DFT results

formula	symmetry	system	functional	remark	result
SiH3 adsorbed on Si-terminated tetragonal MoSi2(112) precovered with 9.7 F per nm²	-	1.24 nm² cell	optB88-vdW//rev-vdW-DF2	the same calculation in rev-vdW-DF2 missed its lab check on clean surfaces; the surface itself rearranges; may include a further rebuilding of the surface	formation energy w.r.t. SiH4(g) + H2(g) -0.06 eV; change in adsorption energy relative to the clean surface (positive = weaker binding) 0.74 eV
reaction AlI3* → AlI2* + I* on Al-terminated θ-CuAl2(001) precovered with 15.7 Al per nm²	-	1.46 nm² cell	harmonic transition-state theory on rev-vdW-DF2	this method missed its lab check on clean surfaces' barriers; an adsorbed state may be short-lived; may be too fast, as any rise to the separated fragments isn't counted	log10(k_1/s⁻¹), forward step, T = 200 °C 10.8; log10(k_1/s⁻¹), forward step, T = 300 °C 11.1; log10(k_1/s⁻¹), forward step, T = 400 °C 11.3
4H-SiC	-	scandium incorporated on the silicon sublattice paired with a native carbon interstitial (Sc(Si)–C(i)), on the quasi-cubic site of Si, net spin 1 μB at charge 0 and 0 μB at charge -1, in a metastable form at charge -1	HSE06	from an extrapolated curve; such barriers missed their lab check, and real ones can be far lower	classical thermal barrier for hole capture from the 1D configuration-coordinate model, starting charge state -1 1.08 eV
amorphous phase of In-Ga-Zn-O with 1:2:1 cation stoichiometry	-	O atom (neighbours Ga at 1.90 Å (which has 5 O), Ga at 1.92 Å (4 O), Zn at 2.08 Å (4 O), Zn at 2.31 Å (4 O)), defect-free, quenched sample 8, rearranged to a lower form, 1 eV broadening, energy scale calibrated to ZnO's measured peak	r²SCAN with half a core hole	such values missed their lab check; a learned potential made the glass	O K-edge absorption onset at a cross section of 0.25 Mb 532.62 eV; normalized first moment of the O K-edge XAS spectrum over 528–548 eV 538.70 eV; 1st peak energy in O K-XANES (of 2 peaks) 534.9 eV; photon energy of O K-edge absorption peak 2 of 2 538.2 eV
Ti3AlC(001)/a-HfO2/Ti3AlC(001) stack	-	O atom (bonded to 1 Ti at 2.00 Å and 2 Hf at 2.00 to 2.04 Å; 4.1 Å from the defect's centre; 2.0 Å into the amorphous HfO2 from the electrode's outer plane) at a C vacancy (2.0 Å into the electrode from the electrode's outer plane) in a stack	r²SCAN ΔSCF	atoms' shifts narrowly missed their lab check; one small model of the interface; the stack's own moments are left out; the shift's zero is unsure by a few tenths of an eV	O 1s binding energy shift with respect to the average in defect-free amorphous HfO2 at 3–5.5 Å from the metal -0.59 eV
wurtzite GaN	P63mc	Ge on Ga's site next to a vacancy of N, charge +1, spin 1/2, about C3v symmetry, nucleus: Ge with 3 N at 1.92 Å, part of the defect and with the most spin	r²SCAN on HSE06 geometries	-	C_Q(⁷³Ge) 21.9 MHz; Voronoi atomic spin population ρ 0.298 electrons
water-induced Si–O bond scission in aqueous Si(OH)2F-OSi(OH)3 (a molecular model of SiO2)	-	2 further explicit waters, in pure water, associative path	r²SCAN-D4/SMD//B3LYP-D4	this method missed its lab check	Gibbs energy of activation at 25 °C taken as the largest increase from the reactants or any preceding minimum 51.9 kJ/mol; lg(k/s⁻¹) per bond from Eyring theory in pure H2O at 25 °C 3.7
hydroxylated (0001) surface of hexagonal La2O3 with 10.0 OH groups per nm²	-	Cl atom (in Cl2HSi; bonded to Si; accepting an H bond from O; one of 2 alike) of reacted SiHCl3 (split into Cl2HSi (on O) and Cl (on La)), coverage 0.83 per nm²	r²SCAN ΔSCF on r²SCAN+rVV10 geometries	its lab check passed, but had no case like this; one of several forms of this termination; the surface is metastable, as it has a lower form; other products may be lower; a little less sure, as it converged slowly	Cl 2p3/2 core ionization energy (relative to the vacuum level of the surface with no adsorbate, calibrated using one experimental peak) 204.01 eV
amorphous In-Ga-Zn oxide (In:Ga:Zn = 1:3:2)	-	O atom (neighbours Ga at 1.85 Å (which has 4 O), Ga at 1.89 Å (4 O), Ga at 1.98 Å (5 O), In at 2.49 Å (6 O); 2.43 Å from the defect) at an O vacancy (charge +2; the missing O was bonded to 1 In, 2 Ga and 1 Zn; nearest metals In at 2.0 Å, Ga at 2.3 Å, Zn at 2.4 Å, Ga at 2.4 Å and In at 2.7 Å)	r²SCAN ΔSCF	not checked against measurements; a learned potential made the glass; includes a lasting rearrangement of the glass; without the cell's charged background, about 0.2 eV higher per unit of positive charge	XPS chemical shift ΔE_b of the O 1s level relative to its mean in the defect-free film 0.82 eV
MgF2	P42/mnm, tetragonal	rutile-type structure, in shear on (110) along [001], other stresses relaxed	r²SCAN	-	d(Mg–F) of the most stretched bond at shear strain γ = 17.5% 2.041 angstrom; d(Mg–F) of the most stretched bond at shear strain γ = 21% 2.079 angstrom; d(Mg–F) of the most stretched bond at shear strain γ = 24.5% 2.134 angstrom; d(Mg–F) of the most stretched bond at shear strain γ = 28% 2.205 angstrom
rupture of the B-O bond in the BSG cluster model BF2-OSi(OH)3 by HF with HCl (aq)	-	3 further explicit waters, etchant at 1 mol/L, its parts already together, associative path	PBE0-D3(BJ)/SMD//B3LYP-D4	this method missed its lab check; no saddle was found, so a constrained structure stands in for it	free energy of TS1 (B–F formation with H transfer) relative to the isolated reactants at 25 °C 15.6 kJ/mol; free energy at 25 °C of the third activated complex (cleavage of the B-O bond) with the separated reactants taken as zero 37.8 kJ/mol
gas-phase reaction [Sr(OEt)2]2 → 2 Sr(OEt)2	-	-	a collision-limit estimate on PBE0-D3(BJ)	not checked against measurements	upper limit of log10 k∞ (k∞ in s⁻¹) at 200 °C -6.1; upper limit of log10 k∞ (k∞ in s⁻¹) at 300 °C -1.5; upper limit of log10 k∞ (k∞ in s⁻¹) at 400 °C 1.7
individual Mn adatom on the (2×1) reconstruction of Si(100) with all dimer atoms singly H-terminated	-	including any reaction with the surface	HSE06+D3(BJ)//r²SCAN+rVV10	the same calculation in r2SCAN+rVV10 missed its lab check; an atom lies within the surface; another search's cluster is lower in this method; it reacts with the surface, and a lower structure may well be missing	E_b = E_slab + E_atom − E_slab+atom 0.79 eV
non-crystalline SiOₓ of composition x = 1.75 (Si40O70 cell)	-	reaction Si-Si + HCl → Si-Cl + H-Si of one molecule with one Si-Si bond, at the bond with the lowest transition state found	PBE0-D3(BJ) on r²SCAN+rVV10 geometries	barely checked against measurements; the glass is a bond-switching model; probably about 0.2 eV too low, to judge by coupled cluster on molecules	transition-state energy above the molecule's lowest state beside the bond 1.55 eV
interstitial oxygen near the interface between amorphous La2O3 and the underlying amorphous SiO2	-	5.3 Å into the amorphous La2O3 from interface 1, bonded to 3 La + 1 O at charge +2, bonded to 4 La at charge -2	HSE06	one site in one model; a metastable level; includes a wider rearrangement of the stack; this method missed its lab check; includes rebonding	mass-weighted atomic displacement on charge capture or emission, ΔQ (0/-1) 20.3 amu^½ Å
a-Si2N2O (1.7 NH2 nm⁻², 3.4 OH nm⁻², 3.4 NH nm⁻²)	-	etch step (*NH)2(*O)Si(OH) + HF(g) + HF(g) → (*NH)(*O)SiF(OH) + *NH2 + HF(g) (HF breaking the Si-N back bond, with a second HF as the proton's relay), at the Si that starts bonded to O at 1.62, O at 1.66, N at 1.70 and N at 1.73 Å, whose 1.73 Å bond breaks, 1.18 nm² cell	HSE06-D3(BJ)//r²SCAN+rVV10	not checked against measurements; its edge-sharing tetrahedra may be unusually reactive; one patch of a glass that a learned potential made; one site of one small amorphous model; the surface is metastable, as it has a lower form	energy of reaction for infinitely separated reactants and products -1.09 eV; relative energy of the adsorbed product state (separated reactants = 0) -1.59 eV; energy required to desorb the volatile reaction product 0.50 eV